We ran PBEsol on Al7Ir2Ca (I4/mmm) and found that its lowest optical phonon at the zone centre (negative if imaginary) is 82.94 cm⁻¹.
When LaCoO3 (Imma) is calculated with r2SCAN, the density of states within about 0.2 eV of the Fermi level is 0.105 states/eV per atom, the spin polarisation near the Fermi level is 96.90 % and the largest spin moment on one atom is 1.875 μB.
When WRb2ClI2Br3 (Fmm2) ([100] axis strained uniaxially by -0.5%) is calculated with PBEsol, the density of states within about 0.2 eV of the Fermi level is 1.098 states/eV per atom, the energy relative to the unstrained cell is 0.016 meV/atom and the uniaxial stress, positive in tension is -0.063 GPa.
When Mg3CdZn2Te6 (Cm) is calculated with PBEsol, the formation energy is -0.6 eV per atom.